First-principles data

Q: What does DFT (r2SCAN) give for CSL Σ3 asymmetric tilt grain boundary (552)/(112), common axis [1-10], in fcc iridium?
A: The largest interstitial site radius, taken to the nearest atomic centre rather than the atom's surface is 2.08 angstrom.

Task: estimate the DFT (r2SCAN) result for the Σ11 (113)[1-10] symmetric tilt grain boundary in L12 Al3Sc.
Answer: largest interstitial site radius, taken to the nearest atomic centre rather than the atom's surface 2.23 angstrom

Task: estimate the DFT (r2SCAN) result for the asymmetric 24.7° tilt grain boundary about [110], (-6 6 5)/(-7 7 1) in bcc Mo.
Answer: largest-hole radius (distance to nearest atomic nucleus) 2.15 angstrom

Task: estimate the DFT (r2SCAN) result for the Σ11 (113)[1-10] symmetric tilt grain boundary in CsCl-type IrAl.
Answer: largest interstitial site radius, taken to the nearest atomic centre rather than the atom's surface 2.13 angstrom

Task: estimate the DFT (r2SCAN) result for the Σ53 (6-41)[11-2] symmetric tilt grain boundary in fcc Rh.
Answer: largest interstitial site radius, taken to the nearest atomic centre rather than the atom's surface 2.06 angstrom

Q: What does DFT (r2SCAN) give for the (-221) twin boundary in monoclinic HfO2 (remark: may depend on the cell's size)?
A: The largest interstitial site radius, taken to the nearest atomic centre rather than the atom's surface is 2.36 angstrom.

Q: What does DFT (r2SCAN) give for the Σ73 (1 1 12)[1-10] symmetric tilt grain boundary in bcc W (remark: may depend on the cell's size)?
A: The largest interstitial site radius, taken to the nearest atomic centre rather than the atom's surface is 2.26 angstrom.

Q: What does DFT (r2SCAN) give for the (11-20) twinning boundary in the WC-type phase of WC?
A: The largest interstitial site radius, taken to the nearest atomic centre rather than the atom's surface is 1.90 angstrom.